Simulation summary

compound	symmetry	method	result	expt.
SrIrAl4	Pmma, No. 51	r2SCAN	occupation n_5d per Ir atom 8.3; occupied Ir 5d band centre relative to E_F -3.42 eV; occupation n_3p per Al atom 2.3; occupied Al 3p band centre relative to E_F -3.12 eV	-
CaGa2Cl8	C2/m, No. 12	r²SCAN+rVV10 shifted to the HSE06 gap	direct absorption edge (α = 1 μm⁻¹) 5.71 eV; calculated E_onset − E_g 0.08 eV; direct absorption edge (α = 10 μm⁻¹) 6.39 eV; linear absorption coefficient (direct transitions, 589 nm) 0.00 per μm; ideal solar conversion efficiency of a 0.5 micron thick PV cell without phonon-assisted absorption 0.0 %	-
Pt3Cu4	Imm2	r2SCAN	Pt 5d PDOS at E_F (states/eV/Pt atom) 0.85; Cu 3d PDOS at E_F (states/eV/Cu atom) 0.20	-
Ti2V2O7	C2/m, No. 12	r²SCAN+U	calculated density 3.86 g/cm^3	-
Li3TmBi2Se6	C2/m, No. 12	r²SCAN shifted to the HSE06 gap	index of refraction at 589 nm almost perpendicular to the ab-plane 3.29; n(589 nm) at 3° from the a axis 3.55; refractive index n along [010] at λ = 589 nm 3.56	-
CaIn7	Fm-3m, No. 225	r2SCAN	Ca 3d PDOS at E_F (states/eV/Ca atom) 0.41; In 5s PDOS at E_F (states/eV/In atom) 0.14; In 5p PDOS at E_F (states/eV/In atom) 0.35	-
SrZnS2	Pnma, No. 62	r2SCAN	formation enthalpy -1.64 eV/atom	-
GeSe2	Ibam, No. 72	r2SCAN	r²SCAN bandgap excluding SOC 1.18 eV	GeSe2 (amorphous): optical gap 2.2 eV (optical absorption)
Sr3Cu2Si3	Cmcm, No. 63	r2SCAN	L* value 73; CIELAB a* -4; CIE b* 8; C*_ab 8	-
Ca2CrAsO6	P21/m	r²SCAN+U	average QTAIM atomic volume of Ca 10.9 Å^3; average QTAIM atomic volume of Cr 7.6 Å^3; average QTAIM atomic volume of As 5.9 Å^3; average QTAIM atomic volume of O 11.7 Å^3	-
MgPd6As	P4/mmm, No. 123	r2SCAN	average QTAIM atomic volume of Mg 5.4 Å^3; average QTAIM atomic volume of Pd 16.7 Å^3; average QTAIM atomic volume of As 15.0 Å^3	-
InSn2Sb	I-42d, No. 122	r²SCAN+rVV10	mean atomic volume 35.2 Å^3/atom	-
TaCo	Pnma, No. 62	r2SCAN	Fermi-level density of states 0.34 per eV per atom	-
Au3In2Sb	Immm, No. 71	r2SCAN	formation enthalpy -0.15 eV/atom	-
FePdPt4	P4/mmm	r2SCAN	G-modulus 73.9 GPa; Young's modulus 201 GPa; Poisson's coefficient ν 0.36; calculated density 17.7 g/cm^3; bulk modulus under hydrostatic loading 235 GPa; universal anisotropy factor A_U 0.93	-
SmLuS3	Cmcm	r2SCAN	formation enthalpy -2.38 eV/atom	-